NH₂/NH-terminated β-Si₃N₄(0001) (6.0 and 6.0 nm⁻², respectively), reaction Ta-N-H* + TaCl5 → Ta-N-TaCl4* + HCl (next cycle's ligand exchange; following N-H* + TaCl5 → N-TaCl4* + HCl and then N-TaCl4* + NH3 → N-TaCl3(NH2)* + HCl and then N-TaCl3(NH2)* + NH3 → N-TaCl2(NH2)2* + HCl and then N-TaCl2(NH2)2* + NH3 → N-TaCl(NH2)3* + HCl and then N-TaCl(NH2)3* + NH3 → N-Ta(NH2)4* + HCl; the grafted Ta is bonded to one NH of the surface), computational cell spanning 1.50 nm^2 | r2SCAN+rVV10 (remark: not checked against measurements) | adsorption energy before reaction (negative if bound) -2.13 eV | reaction energy (from the separated reactants to the separated products) -1.01 eV | reaction energy (from the separated reactants to the separated products, at the best site found) -1.12 eV | reaction energy (from the separated reactants to the adsorbed products, before desorption) -1.47 eV | desorption energy of the gaseous product 0.45 eV
the reaction MoH2* + H* → MoH* + H2* on Si-terminated Mo5Si3(110) | harmonic transition-state theory on rev-vdW-DF2 (remark: this method missed its lab check on barriers; a much lower path may exist) | log10 of the forward rate constant in s⁻¹ (200 °C, per site at unit coverages) -9.0 | log10 of the forward rate constant in s⁻¹ (300 °C, per site at unit coverages) -5.2 | log10 of the forward rate constant in s⁻¹ (400 °C, per site at unit coverages) -2.5 | log10 of the backward rate constant in s⁻¹ (300 °C, per site at unit coverages) -0.1
the gas-phase silylation ZrF4 + SiH2Cl2 → Zr(SiHCl2)F3 + HF | CCSD(T)//ωB97X-D3(BJ) (remark: not checked against measurements; an atom bridges the metal and another atom in the product) | reaction enthalpy at 298 K 216.8 kJ/mol
θ-Al₂O₃, silicon substituting for aluminum, charge 0, spin 1/2, on the Al site with 4 O at a mean 1.77 Å, about C1 symmetry, nucleus: Al with 4 O at 1.77 to 1.83 Å, 2.56 Å from the atom with the most spin | DD-PBE0 on HSE06 geometries (remark: this charge is never the stable one; the isotropic part lacks core polarization) | isotropic ²⁷Al hyperfine coupling a 141 MHz | axial ²⁷Al hyperfine coupling b (A∥ = a + 2b) 15.4 MHz
hydroxylated bixbyite Y2O3(111), with 3.1 bridging OH per nm², surface O atom (bonded to 3 Y, and to Hf of the adsorbate; 0.6 Å below the adsorbate-free surface's top heavy atom; one of 3 alike) beside reacted HfCl4 (split into Cl3Hf (on O and Y) and Cl (on Y)), coverage 0.52 per nm² | r2SCAN on r2SCAN+rVV10 geometries (remark: other products may be lower) | Bader charge of O (ground state) -1.40 e | Bader charge of O (with the core hole, counting its charge) -0.84 e | range of the initial-state O 1s shifts over the like atoms (highest less lowest) 0.18 eV
hexagonal La₂O₃, defect pair of an oxygen monovacancy and zirconium substituting for lanthanum, charge -2, spin 3/2, on the O site with 4 La at a mean 2.39 Å, about C3v symmetry, nucleus: La with 7 O at 2.36 to 2.79 Å, 3.7 Å from the atom with the most spin | r2SCAN on HSE06 geometries (remark: hardly checked against measurements for such a metal; the orbital term is left out, and may be large; the isotropic part lacks core polarization) | isotropic ¹³⁹La hyperfine coupling a 58.1 MHz | axial ¹³⁹La hyperfine coupling b (A∥ = a + 2b) 6.33 MHz
amorphous In-Ga-Zn oxide (In:Ga:Zn = 4:1:1), O atom (bonded to 4 In; 3.75 Å from the defect) at interstitial H (charge +1; as a hydroxyl; nearest metals Ga at 2.6 Å, In at 2.6 Å, In at 2.8 Å, In at 3.0 Å and In at 3.3 Å) | HSE06 on r2SCAN geometries (remark: such values missed their lab check; a learned potential made the glass; the structure isn't a minimum in HSE06; includes a lasting rearrangement of the glass) | quadrupole coupling C_Q of ¹⁷O -3.47 MHz
MeOH adsorbed on bare diamond(100), with symmetric dimers (2×1), coverage 0.99 per nm², reacted: split into CH3O (on C) and H (on C), 1 O-H bond opened | HSE06-D3//r2SCAN+rVV10 (remark: the same calculation in r2SCAN+rVV10 missed its lab check; other products may be lower) | reactive adsorption energy from the gas (negative if exothermic) -3.49 eV
w-AlN, defect pair of hafnium substituting for aluminum and hafnium substituting for aluminum, charge +1, spin 1/2, about Cs symmetry, nucleus: Al with 4 N at 1.87 to 1.91 Å, 3.08 Å from the atom with the most spin | PBEsol on HSE06 geometries (remark: the isotropic part lacks core polarization) | isotropic ²⁷Al hyperfine coupling a 2.08 MHz | axial ²⁷Al hyperfine coupling b (A∥ = a + 2b) 3.99 MHz
amorphous La₂Si₂O₇ network, reaction Si-O + H2 → Si-H + H-O of one molecule with one Si-O bond, at one 1.64 Å bond picked for a low product, with the attacked Si bonded to 4 O, and the leaving O to 1 Si and 2 La at angles of 96° and 108° to the bond, with the molecule beside it, before it reacts | r2SCAN+rVV10 (remark: a learned potential made the glass; other bonds change too) | distance from the attacked Si to the leaving O 1.64 Å | distance from the attacked Si to the molecule's attacking H 4.45 Å | distance from the molecule's attacking H to the transferred H 0.75 Å | distance from the leaving O to the transferred H 5.19 Å
amorphous indium-gallium oxide (1:5 In:Ga), Ga atom (bonded to 5 O; 3.25 Å from the defect) at interstitial H (charge -1; as a hydroxyl; nearest metals Ga at 2.2 Å, Ga at 2.3 Å, In at 2.7 Å, Ga at 3.3 Å and Ga at 3.6 Å) | HSE06 on r2SCAN geometries (remark: such values missed their lab check; a learned potential made the glass; the structure isn't a minimum in HSE06; it may ionize in a larger cell; metals trap two of the electrons, and in HSE06 such forms are almost never as stable as charge +1) | quadrupole coupling C_Q of ⁷¹Ga 15.8 MHz
gaseous VCp, name: (cyclopentadienyl)vanadium | binary-encounter-Bethe (BEB) theory on G0W0 levels//ωB97X-D3(BJ) (remark: not checked against measurements) | electron-impact ionization rate coefficient (Maxwellian electrons, kT = 2 eV) 2.3e-15 m³/s | electron-impact ionization rate coefficient (Maxwellian electrons, kT = 3 eV) 9.9e-15 m³/s | electron-impact ionization rate coefficient (Maxwellian electrons, kT = 5 eV) 3.9e-14 m³/s | electron-impact ionization rate coefficient (Maxwellian electrons, kT = 10 eV) 1.5e-13 m³/s
an intermediate of the gas-phase ligand exchange Ti(CH3)2Br2 + Al(CH3)3 → Ti(CH3)3Br + Al(CH3)2Br, singlet, with both the old and the new bonds | PBE0-D3(BJ)//ωB97X-D3(BJ) (remark: not checked against measurements) | enthalpy at 298 K relative to the separated reactants -33.4 kJ/mol
Al₂O₃ film on (0001)-oriented 4H-SiC, O atom (bonded to 3 Al at 1.76 to 1.94 Å; 5.4 Å from the defect's centre; 2.9 Å into the amorphous Al2O3 from the interface at the Si face (0001) of 4H-SiC) at interstitial H (charge +1; 4.0 Å into the amorphous Al2O3 from the interface at the Si face (0001) of 4H-SiC) in a stack | HSE06 ΔSCF (remark: atoms' shifts narrowly missed their lab check; one small model of the interface) | core-level O 1s binding-energy shift (relative to the mean line inside the amorphous Al2O3 without the defect) -0.38 eV
the gas-phase dissociative ionization e⁻ + Ti(NMe2)3(O2CH) → Ti(NMe2)2(O2CH)⁺ + NMe2 + 2 e⁻ | r2SCAN-D4//ωB97X-D3(BJ) (remark: not checked against measurements) | thermochemical threshold energy at 0 K 8.71 eV
clean (001) face of TiSi₂ in the C54 structure, N atom (bonded to C and W, and to Ti of the surface) of intact adsorbed W(NtBu)2(NMe2)2, surface coverage 0.64 nm⁻² | PBEsol ΔSCF on r2SCAN+rVV10 geometries (remark: its lab check passed, but had no case like this; the thin slab distorts; the surface is metastable, as it has a lower form; partly dissociated, with a bond stretched by over 18%; a bond of the surface opens) | core-level N 1s binding energy (from the Fermi level, calibrated to one measured line) 396.65 eV
Au [Fm3̄m, no. 225], Mo dissolved | RPBE on r2SCAN geometries (remark: the same calculation in r2SCAN missed its lab check on differences between solutes) | equilibrium activation energy of diffusion by vacancies, from its most stable site 1.46 eV
Hf-N scission by H₃PO₄ at an oxidized Hf nitride surface (aqueous, cluster model HfF₃-NHHf(OH)₃), 1 M etchant, 3 more waters treated explicitly, bond from the metal to the incoming group forms first | r2SCAN-D4/SMD//B3LYP-D4 (remark: this method missed its lab check; includes the metal's uptake of water; the metal may hold too few waters; forms with a further bridge, which can be much lower, were left out) | Gibbs energy of the reactant complex relative to the separated reactants (25 °C) -180.9 kJ/mol | Gibbs energy of the first transition state relative to the separated reactants (Hf-O forms, 25 °C) -164.8 kJ/mol | Gibbs energy of the intermediate relative to the separated reactants (with the bond whole and a new group other than water on the metal, 25 °C) -230.5 kJ/mol | Gibbs energy of the second transition state relative to the separated reactants (Hf-N breaks, 25 °C) -169.7 kJ/mol | Gibbs energy of the product complex relative to the separated reactants (25 °C) -279.7 kJ/mol
amorphous Ga-Zn oxide (Ga:Zn = 1:5), O atom (of a hydroxyl; neighbours Zn at 1.97 Å (which has 4 O), Zn at 2.04 Å (4 O), Zn at 2.12 Å (5 O); H at 0.987 Å; 0.99 Å from the defect) at interstitial H (charge +1; as a hydroxyl; nearest metals Zn at 2.4 Å, Zn at 2.4 Å, Zn at 2.5 Å, Zn at 2.5 Å and Zn at 2.7 Å) | LAK ΔSCF on r2SCAN geometries (remark: a learned potential made the glass; without the cell's charged background, about 0.2 eV higher per unit of positive charge) | core-level O 1s binding-energy shift (relative to its element's mean in the defect-free film) 1.39 eV
c-BN, defect pair of a nitrogen monovacancy and silicon substituting for boron, charge +1, spin 1/2, about Cs symmetry, nucleus: B with 4 N at 1.56 to 1.57 Å, 2.49 Å from the atom with the most spin, mean of 2 alike | r2SCAN on HSE06 geometries (remark: in a test radical the isotropic part was over 25% off the all-electron value) | isotropic ¹¹B hyperfine coupling a 9.44 MHz | axial ¹¹B hyperfine coupling b (A∥ = a + 2b) 1.41 MHz
monoclinic HfO₂, defect pair of zirconium substituting for hafnium and sulfur substituting for oxygen, lowest-energy configuration for each charge state | DD-r2SCAN (remark: the supercell may bias an open shell's anisotropy; not checked against measurements) | lowest principal value of the elastic dipole (positive if it expands the crystal) (charge -1, Fermi level at the valence band top) 2.1 eV | middle principal value of the elastic dipole (positive if it expands the crystal) (charge -1, Fermi level at the valence band top) 13.2 eV | highest principal value of the elastic dipole (positive if it expands the crystal) (charge -1, Fermi level at the valence band top) 23.3 eV
8-formula-unit SrTiO₃ perovskite supercell with 4 Ba substituted for Sr, one quasi-random cell, (111) film at -2% biaxial strain, space group C2/c, pseudocubic axes a ≤ b ≤ c, single domain at 0 K and fixed strain | LDA (remark: the same calculation in r2SCAN+rVV10 missed its lab check; a very soft mode makes the permittivity uncertain normal to the film; functionals disagree over twofold along one direction; functionals disagree on whether it's polar; for one orientation of the dopants; its symmetry isn't settled; omits the quantum motion that keeps real SrTiO3 non-polar) | lowest principal static permittivity 330 | middle principal static permittivity 406 | lower bound on the highest principal static permittivity 2300
reaction 1/2 [Cu(iPr-amd)]2(g) + 1/2 [Al(N(CH3)2)3]2(g) + 1/2 H2(g) → Cu(s) + Al(N(CH3)2)2(iPr-amd)(g) + HN(CH3)2(g), iPr-amd: N,N'-diisopropylacetamidinate | r2SCAN+rVV10//rev-vdW-DF2 (remark: this method missed its lab check, putting depositions too far uphill) | electronic reaction energy -0.84 eV | reaction free energy with each gas at 1 bar (200 °C) -1.47 eV | reaction free energy with each gas at 1 bar (300 °C) -1.62 eV | reaction free energy with each gas at 1 bar (400 °C) -1.76 eV
hexagonal GaN, defect pair of a native nitrogen interstitial and iron substituting for gallium, charge -1, spin 3/2, about Cs symmetry, nucleus: Ga with 4 N at 1.92 to 1.96 Å, 3.06 Å from the atom with the most spin, mean of 2 alike | DD-PBE0 on HSE06 geometries | quadrupole coupling eQVzz/h of ⁶⁹Ga -11.2 MHz | net spin on the atom (in its Voronoi cell) 0.006 electrons
H₃PO₄-facilitated reaction of water with SiH(SiH₃)F-SiH₃ (a silicon cluster model) that breaks the Si–Si bond in aqueous solution, with 3 extra explicit water molecules and 1 M etchant, via an associative route | LC-ωPBE-D3(BJ)/SMD//B3LYP-D4 (remark: this method missed its lab check) | Gibbs energy of the reactant complex relative to the separated reactants (25 °C) 7.7 kJ/mol | Gibbs energy of the first transition state relative to the separated reactants (Si-O forms and H transfer, 25 °C) 73.4 kJ/mol | Gibbs energy of the first intermediate relative to the separated reactants (adduct, 25 °C) 69.7 kJ/mol | Gibbs energy of the second transition state relative to the separated reactants (Si-Si breaks, 25 °C) 115.9 kJ/mol | Gibbs energy of the second intermediate relative to the separated reactants (with the bond broken and a new group on the center, 25 °C) 114.6 kJ/mol | Gibbs energy of the product complex relative to the separated reactants (25 °C) -67.1 kJ/mol
C-for-Si substitution in the near-interface region of SiO₂ on polar-oriented 4H-SiC, C-face (0001̄) 4H-SiC/a-SiO₂ interface 2, site 1.3 Å into the SiO₂, bonded to 4 O | HSE06 (remark: one site in one model; this method missed its lab check) | isotropic O-17 hyperfine coupling of the atom with the most spin (charge state +1) -30.2 MHz
GaInO₄Zn [P2/m, no. 10], technetium substituting for gallium, Ga and Zn ordered in rows, charge +1, spin 3/2, about Cs symmetry, nucleus: In with 6 O at 2.13 to 2.23 Å, 3.66 Å from the atom with the most spin, mean of 2 alike | r2SCAN on HSE06 geometries (remark: the isotropic part lacks core polarization) | isotropic ¹¹⁵In hyperfine coupling a 27.6 MHz | axial ¹¹⁵In hyperfine coupling b (A∥ = a + 2b) 1.41 MHz
IrO₂ [P4₂/mnm, no. 136], zirconium substituting for iridium, chemical potentials bounded by the elemental phases or spontaneous vacancy formation, competing compounds not considered | RPBE on r2SCAN geometries (remark: not checked against measurements) | solution energy (Ir-rich, Zr from bulk Zr) -6.86 eV | solution energy (O-rich, Zr from bulk Zr) -8.69 eV
reaction MoCp2Cl2* + H* → MoCpCl2* + CpH* on Mo(110) precovered with 11.4 H per nm², periodic surface cell of 1.75 square nanometres | optB88-vdW//rev-vdW-DF2 (remark: the same calculation in rev-vdW-DF2 missed its lab check on clean surfaces' barriers; an adsorbed state may be short-lived; only an estimate, as no saddle converged) | activation barrier from the separately adsorbed reactants 1.02 eV
GaN with dual cation substitution by Zn (37.5%) and Mo (12.5%) in the layered-hexagonal (h-BN-type) phase, layers held planar, 0 GPa, Ga₂₄Zn₁₈Mo₆N₄₈ quasirandom supercell, single configuration | r2SCAN+rVV10 (remark: not checked against measurements; an electronic state is unsure) | lattice constant a 3.338 Å | lattice constant c 4.750 Å
monoclinic Ga₂O₃, defect pair of indium substituting for gallium and calcium substituting for gallium, charge +1, spin 1, on the Ga site with 6 O at a mean 2.00 Å and the Ga site with 6 O at a mean 2.00 Å, about C1 symmetry, nucleus: Ga with 6 O at 1.92 to 2.08 Å, 2.08 Å from the atom with the most spin | HSE06 | quadrupole coupling eQVzz/h of ⁶⁹Ga 18.4 MHz | field-gradient asymmetry η 0.67 | net spin on the atom (in its Voronoi cell) -0.005 electrons | net s spin on the atom (in its PAW sphere) -0.003 electrons | net p spin on the atom (in its PAW sphere) -0.005 electrons
gas-phase Al(C₂H₅)F₂···Zn(C₂H₅)₂ adduct formed prior to ligand exchange to Al(C₂H₅)₂F and Zn(C₂H₅)F, S = 0 | r2SCAN-D4//ωB97X-D3(BJ) (remark: not checked against measurements) | enthalpy at 298 K relative to the separated reactants -77.4 kJ/mol